DFT results

| Crystal | Symmetry | System | Method | Remark | net atomic charge of Si from Bader analysis, defect charge state +4 [e] |
|---|---|---|---|---|---|
| cubic gallium aluminum arsenide Ga7AlAs8 | #216 | interstitial silicon, an ordered alloy | r²SCAN | the guest may have taken a host atom's site | 1.17 |